According to DD-PBE0 on HSE06 geometries, vanadium (V, which isn't a vacancy) on Si's site in 4H-SiC (P63mc) (4H polytype, charge -1, spin 1, on the quasi-cubic site of Si, about C3v symmetry) has a total carbon spin population of 0.03 electrons, a total silicon spin population of 0.14 electrons and a total vanadium spin population of 1.83 electrons.